DFT results

rhombohedral Sc4MgZnAl2 (R-3m, No. 166); DFT-r2SCAN; resistivity times mean free path along worst axis: 20.5 ×10⁻¹⁶ Ω m²